Simulation summary

We ran DFT (PBEsol) on neutral antisite Te on the Zn sublattice (site 6 of 6) in Zn6MgTe7 in R3m, #160 (42-atom cell, from the pure elements) and found that its E_form is 2.52 eV.
When neutral antisite Co on the Y sublattice (17-fold site) in Al9Co2Y3 in C2/m, #12 (28-atom cell, from the pure elements) is calculated with DFT (r2SCAN), the E_form is 3.18 eV.
We ran hybrid DFT (HSE06) on a neutral Au-on-Sn antisite (site 1 of 3) in Ba2Au3Sn4As in P-4m2 (30-atom cell, from the pure elements) (remark: doubtful: it includes the strain energy of another functional's geometry) and found that its E_form is 0.61 eV.
We ran DFT (PBEsol) on a neutral Hf vacancy (site 2 of 2) in TiHf2NbC4 in P2/m (32-atom cell, from the pure elements) and found that its E_form is 7.90 eV.
When neutral antisite Mg on the Pt sublattice in AgPdPtMg in Pmmm, #47 (32-atom cell, from the pure elements) is calculated with DFT (r2SCAN), the E_form is -0.18 eV.
We ran PET-OMat-S (machine-learned potential) on the neutral As vacancy in Ir6SrSiAs3 in P-6m2, #187 (33-atom cell, from the pure elements) and found that its E_form is 2.08 eV.
We ran DFT (PBEsol) on the neutral H interstitial in AuPd2Mn in P4/mmm, #123 (32-atom cell, from the pure elements) and found that its E_form is 0.04 eV.
We ran r²SCAN+rVV10 on neutral antisite Se on the Te sublattice (site 1 of 6) in Mo3WSe2Te6 in Cm, #8 (24-atom cell, from the pure elements) and found that its E_form is -0.63 eV.
We ran DFT (LDA) on a neutral P interstitial in Cu3Na2RbP2 in R-3m, #166 (32-atom cell, from the pure elements) (remark: doubtful: it includes the strain energy of another functional's geometry) and found that its E_form is 1.46 eV.
We ran MACE-MPA-0 (machine-learned potential) on a neutral Cu-on-Al antisite in Ni3CuAl4 in Im-3m (32-atom cell, from the pure elements) and found that its E_form is 0.69 eV.
When neutral antisite Ge on the In sublattice in Ge2BiInTe5 in P3m1, #156 (36-atom cell, from the pure elements) is calculated with r²SCAN+rVV10, the E_form is 0.48 eV.
When the neutral Zr vacancy (next to 1 Hf, 12 Zn and 3 Zr) in Zn8Zr3Hf in P3m1, #156 (36-atom cell, from the pure elements) is calculated with DFT (LDA) (remark: doubtful: it includes the strain energy of another functional's geometry), the E_form is 2.07 eV.